{"formula": "Cd3Hg2MgTe6", "sg": "P3m1, No. 156", "case": "+2.4% uniaxial strain along [1-100]", "xc": "PBEsol", "volume [Å³ per atom]": 34}
{"formula": "Cu3Ge2SiTi3", "sg": "P-62m, No. 189", "xc": "HSE06", "volume [Å³ per atom]": 14}